Calculated properties

Ga2InN3 [P-3m1], same cell size and shape as Sc2InN3 | DFT (LDA) (remark: doubtful) | density of states within about 0.2 eV of the Fermi level 0.080 states/eV per atom